Calculated properties

* substitutional Nb atom in the top layer of W(110): rev-vdW-DF2 (remark: this method missed its lab check on pure metals) E_f(Nb_W) with respect to solid Nb and W -0.71 eV, energy change on moving the impurity to this site from an equivalent site 4.4 Å below the surface -0.32 eV
* In(acac)3 adsorbed on hydroxylated β-Ga2O3(010), with 5.8 terminal OH and 5.8 bridging OH per nm², coverage 0.49 per nm², intact: r²SCAN+rVV10 (remark: not checked against measurements; partly dissociated, with a bond stretched by over 18%) E_ad (negative values indicate attraction to the surface) -1.81 eV
* α-quartz silicon dioxide [P3221], oxygen-site fluorine paired with a vacant silicon site, charge -1, C1 symmetry, local vibrational mode: the 2nd highest of 2, mainly a stretch of Si-F, in a phonon gap: r2SCAN (remark: its lab check passed, but had no case like this) harmonic wavenumber ν̃ 955 cm^-1, harmonic vibrational frequency with silicon-30 substituted for silicon-28 at a site 1.57 Å from the defect's fluorine atom 942 cm^-1
* Cu [Fm-3m], jump of one solute Mg atom into a neighboring Cu vacancy, 2.53 Å jump with fractional vector 0, 0.5, 0.5: r2SCAN (remark: not checked against measurements) activation barrier for the jump 0.31 eV
* gaseous WO2F, name: fluorodioxotungsten: ωB97M-V//ωB97X-D3(BJ) W 5d contribution to the orbital from which the electron is removed in vertical ionisation 54 %, W 6s contribution to the orbital from which the electron is removed in vertical ionisation 30 %, O 2p contribution to the orbital from which the electron is removed in vertical ionisation 10 %, hole-orbital weight outside the occupied free-atom shells (vertical ionization) 4 %, rms radius of the hole orbital for vertical ionization 1.4 Å
* the reaction N2H4* → NH2NH* + H* on Ru(0001) precovered with 1.3 (Cp) per nm², 1.59 nm² cell: rev-vdW-DF2 (remark: not checked against measurements) ΔE of reaction with adsorbates at infinite separation -0.78 eV
* GaN:Zn,Hf (4.17 and 4.17 cat%, respectively), layered hexagonal structure with the layers fixed flat, relaxed lattice parameters and positions (zero stress), one Ga44Zn2Hf2N48 SQS, no configurational averaging: r²SCAN+rVV10 average effective coordination number of Ga 3.5, average length of bonds to Ga 1.941 Å, average effective coordination number of Zn 3.4, average length of bonds to Zn 2.002 Å, average effective coordination number of Hf 4.4, average length of bonds to Hf 2.075 Å
* (Re_MoV_S) pair in suspended monolayer 2H-MoS2: HSE06 (remark: the spin is unsure; such sites, shapes and spins missed their lab check) total magnetic moment (spin only) in charge state -1 2 μ_B
* amorphous mixed oxide of indium, gallium and zinc in the atomic proportions 3:1:1, O atom (bonded to 2 In and 1 Ga; 2.93 Å from the defect) at an O vacancy (charge +2; the missing O was bonded to 2 In and 1 Zn; nearest metals In at 2.6 Å, In at 2.6 Å, Zn at 2.9 Å, Ga at 3.1 Å and In at 3.5 Å): HSE06 on r²SCAN geometries (remark: such values missed their lab check; a learned potential made the glass; includes a lasting rearrangement of the glass) ¹⁷O C_Q 5.02 MHz
* amorphous In2O3, In atom (bonded to 5 O; to 6 O without the defect; 3.74 Å from the defect) at interstitial H (charge -1; as a hydroxyl; nearest metals In at 2.6 Å, In at 2.7 Å, In at 2.7 Å, In at 2.8 Å and In at 2.9 Å): LAK on r²SCAN geometries (remark: such values missed their lab check, which had only other elements; a learned potential made the glass; it may ionize in a larger cell; metals trap two of the electrons, and in HSE06 such forms are almost never as stable as charge +1) ¹¹⁵In C_Q 255 MHz
* a-InGaZnO4 obtained at a quenching rate of 270 K ps⁻¹, O atom (bonded to 2 In and 1 Zn; 3.16 Å from the defect) at interstitial H (charge -1; as H on metal; nearest metals Zn at 1.7 Å, In at 1.9 Å, Ga at 2.9 Å, In at 3.1 Å and Ga at 3.5 Å): HSE06 on r²SCAN geometries (remark: such values missed their lab check; a learned potential made the glass; usually not the lowest form at this charge; includes a lasting rearrangement of the glass) ¹⁷O C_Q 4.41 MHz
* amorphous mixed oxide of indium, gallium and zinc in the atomic proportions 1:4:1, In atom (bonded to 6 O; 2.70 Å from the defect) at interstitial H (charge -1; as a hydroxyl; nearest metals Ga at 2.6 Å, In at 2.7 Å, In at 2.8 Å, In at 2.9 Å and Zn at 2.9 Å): r2SCAN (remark: not checked against measurements; a learned potential made the glass; metals trap two of the electrons, and in HSE06 such forms are almost never as stable as charge +1; includes a lasting rearrangement of the glass; without the cell's charged background, about 0.2 eV higher per unit of positive charge; with the core hole its sign may differ) initial-state In 1s binding energy relative to the average for indium in the defect-free film -0.47 eV, initial-state indium 1s core-electron binding energy minus that of the same atom without the defect -0.18 eV
* β-phase Si3N4(0001) with surface group densities of 6.0 nm⁻² (NH2) and 6.0 nm⁻² (NH), reaction N-H* + WF6 → N-WF5* + HF (first ligand exchange), 1.50 nm² surface cell: transition-state theory on rev-vdW-DF2//r²SCAN+rVV10 (remark: r2SCAN+rVV10 missed its lab check on barriers; other bonds change too) lg(r/s⁻¹) per free surface site, gas → TS, 1 Torr, 100 °C -1.1, lg(r/s⁻¹) per free surface site, gas → TS, 1 Torr, 200 °C -0.8, lg(r/s⁻¹) per free surface site, gas → TS, 1 Torr, 300 °C -0.5, lg(r/s⁻¹) per free surface site, gas → TS, 1 Torr, 400 °C -0.3, log10 of the rate constant in s⁻¹ from the adsorbed state at 100 °C 1.8, log10 of the rate constant in s⁻¹ from the adsorbed state at 200 °C 4.2
* rutile germanium oxide, germanium-site silicon, uncharged defects, concentration 1×10^20 cm^-3: HSE06 (partly with r²SCAN force constants) + T-matrix and Boltzmann transport (remark: the same calculation in r2SCAN missed its lab check) mean phonon-defect scattering rate τ⁻¹ at 1.5 THz from the force-constant perturbation V_K alone 0.033 ns⁻¹, mean phonon-defect scattering rate τ⁻¹ at 2 THz from the force-constant perturbation V_K alone 0.084 ns⁻¹, mean phonon-defect scattering rate τ⁻¹ at 3 THz from the force-constant perturbation V_K alone 0.33 ns⁻¹, mean phonon-defect scattering rate τ⁻¹ at 4 THz from the force-constant perturbation V_K alone 1.3 ns⁻¹, mean phonon-defect scattering rate τ⁻¹ at 6 THz from the force-constant perturbation V_K alone 19 ns⁻¹, mean phonon-defect scattering rate τ⁻¹ at 8 THz from the force-constant perturbation V_K alone 22 ns⁻¹
* the gas-phase protolysis MoH2Cp2 + N2H4 → MoH2(NH2NH)Cp + CpH: transition-state theory with Eckart tunneling on r²SCAN-D4//ωB97X-D3(BJ) (remark: the same calculation in ωB97M-V missed its lab check on rates) log10 k at 100 °C (high-pressure limit, k in cm³ molecule⁻¹ s⁻¹) -33.4, log10 k at 200 °C (high-pressure limit, k in cm³ molecule⁻¹ s⁻¹) -29.4, log10 k at 300 °C (high-pressure limit, k in cm³ molecule⁻¹ s⁻¹) -26.7, log10 k at 400 °C (high-pressure limit, k in cm³ molecule⁻¹ s⁻¹) -24.8
* the gas-phase dissociative ionization e⁻ + CH2I2 → CH2I⁺ + I + 2 e⁻: PBE0-D3(BJ)//ωB97X-D3(BJ) E_th (thermochemical, 0 K) 10.59 eV